DFT results

At the r2SCANh level, Ti$_{3}$SnO$_{8}$ (P2, no. 3) (remark: without LO-TO splitting) shows a highest Γ-point phonon frequency of 822 1/cm. According to r2SCAN+rVV10, K2Sb4S7 (C2/c) (remark: without LO-TO splitting) has a highest Γ-point phonon frequency of 342 1/cm. At the r2SCANh level, SrCaLaBiO6 (Pc) (remark: without LO-TO splitting) shows a highest Γ-point phonon frequency of 628 1/cm. According to HSE06, Sr3Ga2O6 (I4/mmm) (remark: without LO-TO splitting) has a highest Γ-point phonon frequency of 659 1/cm.